Computed values

When trigonal Sc₂KI₆ (P-31m) is calculated with DFT-LDA, the density of states within about 0.2 eV of the Fermi level is 1.242 states/eV per atom.
We ran GGA-PBEsol on tetragonal AgPd₂Sb (P4/mmm) and found that its density of states within about 0.2 eV of the Fermi level is 0.459 states/eV per atom, its mean Fermi velocity is 6.391 10⁵ m/s, its shear modulus (Hill average) is 22.80 GPa, its Young's modulus (Hill average) is 64.88 GPa, its elastic constant C11 is 214.1 GPa and its elastic constant C12 is 65.85 GPa.
We ran r²SCAN on orthorhombic RhCo₄RuMoTa (Amm2) (uniaxial strain ∥ [100]: +3%, transverse dimensions constant) and found that its density of states within about 0.2 eV of the Fermi level is 0.746 states/eV per atom, its energy relative to the unstrained cell is 17.38 meV/atom and its uniaxial stress, positive in tension is 14.46 GPa.
When tetragonal Au₄Mo (I4/mmm) is calculated with r2SCAN+SOC, the density of states within about 0.2 eV of the Fermi level is 0.443 states/eV per atom.
When rhombohedral Mn₂Se₃ (R-3) is calculated with GGA-PBEsol, the density of states within about 0.2 eV of the Fermi level is 0.633 states/eV per atom and the largest spin moment on one atom is 2.648 μB.
When orthorhombic BiHgLi (Cmcm) is calculated with rev-vdW-DF2, the density of states within about 0.2 eV of the Fermi level is 0.444 states/eV per atom.
When tetragonal ordered InSb₀.₂As₀.₈ (I4/mmm) (pressure: 2 GPa) is calculated with r²SCAN, the density of states within about 0.2 eV of the Fermi level is 0.490 states/eV per atom.
We ran GW (G0W0 from PBEsol) on Sc3Al (Pm-3m) and found that its density of states within about 0.2 eV of the Fermi level is 1.429 states/eV per atom and its mean Fermi velocity is 2.524 10⁵ m/s.